Simulation summary

Ti2AlN(0001) (P63/mmc)/BN(0001) (P63/mmc) stack by r²SCAN+rVV10 (remark: this method failed a lab check: work of separation) → interface separation energy 1.02 J/m2
Ti8C5(0001) (R-3m)/AlN(0001)A (P63mc) stack, lattice match 2 by r²SCAN+rVV10 (remark: this method failed a lab check: work of separation) → interface separation energy 4.52 J/m2
YPt2(110) (Fd-3m)/ZnS(110) (F-43m) stack by r²SCAN+rVV10 (remark: this method failed a lab check: work of separation) → interface separation energy 1.52 J/m2
Mg2Sn(111) (Fm-3m)/RbTmS2(0001) (R-3m) stack by r²SCAN+rVV10 → interface separation energy 0.182 J/m2, minimum atom–atom distance between film and substrate 3.75 Å, potential step due to the interface dipole 1.10 eV
W(100) (Pm-3n)/SnTe(100) (Fm-3m) stack by r²SCAN+rVV10 (remark: this method failed a lab check: work of separation) → interface separation energy 2.53 J/m2
Sc(0001)/YF3(010) (β-YF3 type) interface by r²SCAN+rVV10 (remark: this method failed a lab check: a work of adhesion's change between two substrates) → work of interfacial separation per unit area 0.960 J/m2, Wad (capped at 2γ_metal) 0.958 J/m2, contact angle 111 degrees
Al2O3(01-12) (R-3c)/CdCN2(01-12) (R-3m) stack by r²SCAN+rVV10 → interface separation energy 1.04 J/m2, minimum atom–atom distance between film and substrate 1.98 Å, potential step due to the interface dipole 0.996 eV
LiF(100) (Fm-3m)/SiB3(110) (Imma) stack, lattice match 2 by r²SCAN+rVV10 → interface separation energy 0.534 J/m2, minimum atom–atom distance between film and substrate 1.47 Å, potential step due to the interface dipole -1.85 eV
MoS2(0001) (P63/mmc)/Ba3As2O8(0001) (R-3m) stack by r²SCAN+rVV10 → interface separation energy 0.322 J/m2, minimum atom–atom distance between film and substrate 3.54 Å, potential step due to the interface dipole 0.475 eV
P63/mmc MoS2(0001) on P42/mnm TiO2(101) by r²SCAN+rVV10 → interface separation energy 0.376 J/m2, minimum atom–atom distance between film and substrate 2.97 Å, potential step due to the interface dipole -0.172 eV
SrTiO3(110) (Pm-3m)/AlInP2(100) (P-4m2) [zincblende (110)] stack by r²SCAN+rVV10 → interface separation energy 1.74 J/m2, minimum atom–atom distance between film and substrate 1.82 Å, potential step due to the interface dipole -2.13 eV
BeO(11-20) (P63mc)/K3P(0001) (P63/mmc) stack by r²SCAN+rVV10 → interface separation energy 0.246 J/m2, minimum atom–atom distance between film and substrate 2.79 Å, potential step due to the interface dipole 0.0521 eV
Au(111) (Fm-3m)/MgGeN2(100) (Pna21) stack by r²SCAN+rVV10 (remark: this method failed a lab check: work of separation) → interface separation energy 1.57 J/m2
BaZnO2(0001) (P3121)/4H SiC(10-10) stack by r²SCAN+rVV10 → interface separation energy 3.27 J/m2, minimum atom–atom distance between film and substrate 1.64 Å, potential step due to the interface dipole -2.21 eV
CaS(100) (Fm-3m)/Ca3WO6(001) (P21/c) stack by r²SCAN+rVV10 → interface separation energy 1.56 J/m2, minimum atom–atom distance between film and substrate 2.24 Å, potential step due to the interface dipole 1.34 eV
CaCl2(100) (Pnnm)/MoS2(0001) (P63/mmc) stack by r²SCAN+rVV10 → interface separation energy 0.140 J/m2, minimum atom–atom distance between film and substrate 3.32 Å, potential step due to the interface dipole 0.561 eV